First-principles data

The (010) surface of GdNiAl2 (Cmcm) (ending in Gd over 2 Al) was studied in r²SCAN, where its outer atoms move out from slab middle (Gd) equals -0.18 Å. Within r²SCAN, a (210)-oriented surface of zirconium ruthenium phosphide (ZrRuP) (Pnma) (P-terminated, with Zr beneath) is found to have an outer atoms move out from slab middle (P) of -0.02 Å. Within r²SCAN, a (001)-oriented Tm2OS2 surface (P21/c) (S-terminated, with S and O beneath) is found to have an outer atoms move out from slab middle (S) of -0.01 Å. A (001)-oriented surface of cupric selenite (CuSeO3) (P-1) (terminated by a half-occupied layer of Cu, with SeO beneath) was studied in r²SCAN, where its outer atoms move out from slab middle (Cu) equals -1.07 Å. a (001)-oriented Zr2Hf2C3 surface (C2/m) (Zr-terminated, with C beneath) was studied in r²SCAN, where its outer atoms move out from slab middle (Zr) equals -0.13 Å. Within r²SCAN+rVV10, the (001) surface of Tl3PS4 (Pnma) (ending in S over 2 Tl) is found to have an outer atoms move out from slab middle (S) of 0.06 Å. The (001) surface of La3CuO6 (P2/m) (ending in half a plane of LaO2 over La) was studied in r²SCAN, where its outer atoms move out from slab middle (O) equals -0.15 Å and its outer atoms move out from slab middle (La) equals -0.28 Å. Within r²SCAN, the (10-11) surface of PtCuSn2 (P-3m1) (ending in half a plane of Pt over Sn) is found to have an outer atoms move out from slab middle (Pt) of -0.34 Å. Within r²SCAN, a (103)-oriented Co2ErB2 surface (I4/mmm) (Co-terminated, with B beneath) is found to have an outer atoms move out from slab middle (Co) of -0.18 Å. a (100)-oriented Na3OCl surface (Pm-3m) (terminated by a half-occupied layer of NaCl, with Na2O beneath) was studied in r²SCAN, where its outer atoms move out from slab middle (Na) equals -0.05 Å and its outer atoms move out from slab middle (Cl) equals -0.10 Å. The (100) surface of Cr5Se8 (C2/m) (ending in half a plane of Cr over Se) was studied in r²SCAN, where its outer atoms move out from slab middle (Cr) equals -0.49 Å. a (100)-oriented defect chalcopyrite manganese gallium sulfide surface (terminated by a half-occupied layer of S, with a half-occupied layer of S and MnGa2 beneath) was studied in r²SCAN, where its outer atoms move out from slab middle (S) equals 0.14 Å. a (010)-oriented In4Ir2Y5 surface (Pbam) (terminated by a half-occupied layer of Y, with In beneath) was studied in r²SCAN, where its outer atoms move out from slab middle (Y) equals -0.21 Å. Within r²SCAN+U, the (001) surface of SrCrP2O7 (P21/c) (ending in O over Sr) is found to have an outer atoms move out from slab middle (O) of -0.47 Å. Within r²SCAN, a (10-10)-oriented Ga4LaSr surface (P6/mmm) (terminated by a half-occupied layer of SrLa, with 2 Ga beneath) is found to have an outer atoms move out from slab middle (Sr) of -0.17 Å and an outer atoms move out from slab middle (La) of -0.18 Å. Within r²SCAN, a (0001)-oriented TaScN2 surface (P63/mmc) (terminated by a half-occupied layer of Sc, with N beneath) is found to have an outer atoms move out from slab middle (Sc) of -0.29 Å. Within r²SCAN, a (110)-oriented Pd7Fe surface (Fm-3m) (terminated by a half-occupied layer of Pd, with FePd3 beneath) is found to have an outer atoms move out from slab middle (Pd) of -0.14 Å. Within r²SCAN, the (201) surface of BaPd2S4 (P21/m) (ending in S (out of 3 S) over S, 2 S (out of 3 S) and BaPd) is found to have an outer atoms move out from slab middle (S) of -0.43 Å. Within r²SCAN, the (11-22) surface of Ba(ClO4)2·3H2O (P63/m) (ending in O over half a plane of H and 2 O) is found to have an outer atoms move out from slab middle (O) of 0.15 Å. Within r²SCAN, the (0001) surface of Ba2Mg12Sn7 (P-3) (ending in BaMg6Sn3 over Sn) is found to have an outer atoms move out from slab middle (Ba) of -0.06 Å and an outer atoms move out from slab middle (Sn) of 0.11 Å. The (001) surface of BiCu3S4 (I-42m) (ending in half a plane of Cu over 2 S) was studied in r²SCAN, where its outer atoms move out from slab middle (Cu) equals -1.07 Å. A (111)-oriented surface of bismuth indate (BiInO3) (C2/c) (terminated by a half-occupied layer of O, with Bi beneath) was studied in r²SCAN, where its outer atoms move out from slab middle (O) equals -0.10 Å. a (100)-oriented VHfGe surface (P4/nmm) (VHfGe-terminated, with VHfGe beneath) was studied in r²SCAN, where its outer atoms move out from slab middle (Hf) equals -0.12 Å, its outer atoms move out from slab middle (V) equals 0.00 Å and its outer atoms move out from slab middle (Ge) equals 0.14 Å. A (130)-oriented surface of zirconium trisulphide (ZrS3) (Cmcm) (S-terminated, with S (out of ZrS), Zr (out of ZrS), S and S beneath) was studied in r²SCAN+rVV10, where its outer atoms move out from slab middle (S) equals -0.10 Å.